Ni3Sn [P63/mmc] by LDA (remark: without LO-TO splitting) → top zone-centre optical mode 282 cm^-1